Computed values

DFT-PBEsol gives the V_{Ge}^{0} defect (site 2 of 10) in Ge10SiC (No. 8) (36-atom host supercell, chemical potentials taken from the elemental phases) an energy of formation of 1.9 eV.